[DFT-HSE06] K2AuAgO4 (Amm2), neutral O vacancy (site 1 of 2), 32-atom cell: average nearest-neighbor outward relaxation at the defect site = -0.031 angstrom, largest atomic shift in the host crystal = 0.172 angstrom
[r2SCAN+D3(BJ)] Pt3SSe3Te2 (Cm), neutral Pt vacancy (next to 5 Se and 1 Te), 27-atom cell (remark: doubtful: the cell, or its vacuum, may be too small for this result): average nearest-neighbor outward relaxation at the defect site = 0.126 angstrom, largest atomic shift in the host crystal = 0.482 angstrom
[DFT-r2SCAN] SrLa5In6 (Immm), neutral La-on-In antisite (next to 6 In, 6 La and 2 Sr), 24-atom cell: average nearest-neighbor outward relaxation at the defect site = -0.002 angstrom, largest atomic shift in the host crystal = 0.259 angstrom
[DFT-r2SCAN] CdZn7SeTe7 (No. 6), neutral Zn on the Te site (site 6 of 7), cell size N_atoms = 32: average nearest-neighbor outward relaxation at the defect site = -0.134 angstrom, largest atomic shift in the host crystal = 0.643 angstrom
[DFT-r2SCAN] CuHg2GaTe4 (No. 82), neutral Te-site vacancy, cell size N_atoms = 32: average nearest-neighbor outward relaxation at the defect site = -0.097 angstrom, largest atomic shift in the host crystal = 1.709 angstrom
[DFT-r2SCAN] WFe4Zn (No. 216), neutral Fe-site vacancy, cell size N_atoms = 24: average nearest-neighbor outward relaxation at the defect site = -0.161 angstrom, largest atomic shift in the host crystal = 0.218 angstrom
[DFT-r2SCAN] Ba2SrAl2As4 (P-1), neutral Ba vacancy, 36-atom cell (remark: doubtful: the result may have an error that comes from the set-up or the analysis): average nearest-neighbor outward relaxation at the defect site = -0.035 angstrom
[DFT-r2SCAN] La12Y3In (No. 123), neutral La-site vacancy (site 4 of 5), cell size N_atoms = 32: average nearest-neighbor outward relaxation at the defect site = -0.100 angstrom, largest atomic shift in the host crystal = 0.734 angstrom
[DFT-r2SCAN] Sc2InN (No. 63), neutral Sc-site vacancy (4-fold site), cell size N_atoms = 32: average nearest-neighbor outward relaxation at the defect site = 0.133 angstrom, largest atomic shift in the host crystal = 0.170 angstrom
[r2SCAN+D3(BJ)] InTe (No. 12), neutral In-site vacancy (site 1 of 3), cell size N_atoms = 36: average nearest-neighbor outward relaxation at the defect site = 0.124 angstrom, largest atomic shift in the host crystal = 0.479 angstrom
[DFT-r2SCAN] ScCo4Au (No. 216), neutral Co on the Sc site, cell size N_atoms = 24: average nearest-neighbor outward relaxation at the defect site = -0.051 angstrom, largest atomic shift in the host crystal = 0.060 angstrom
[DFT-PBEsol] Zr2IrCo3 (No. 166), neutral Co-site vacancy, cell size N_atoms = 24: average nearest-neighbor outward relaxation at the defect site = 0.005 angstrom, largest atomic shift in the host crystal = 0.059 angstrom